DFT results

| Compound | Symmetry | Case | Method | Remark | Result |
|---|---|---|---|---|---|
| SnBiSbTe4 | R-3m | sheet, 1 layer | DFT-LDA | doubtful: it includes the strain energy of another functional's geometry | ΔE$_f$ -0.16 eV/atom |
| B1 CaSe | - | (001) surface, 17.9 Å slab | DFT (PBE) | - | surface energy 0.37 J m⁻² |
| monoclinic HfMoAs$_4$ | No. 8 | (010) surface, 8.4 Å slab | DFT (PBEsol) | - | mean nearest-neighbour (NN) spacing 2.548 Å; extent of the slab's atomic coordinates along the surface normal 7.038 Å; minimum interatomic distance 2.441 Å |
| orthorhombic LaAlO$_3$ | No. 74 | Ca at the La position, dopant: Ca, 25% | r2SCAN meta-GGA | - | a-axis length 5.327 Å; unit cell dimension b 7.551 Å; c lattice constant 5.332 Å; mean distance between the dopant and its 12 nearest neighbours 2.675 Å; relative change in volume per atom -1.431 % |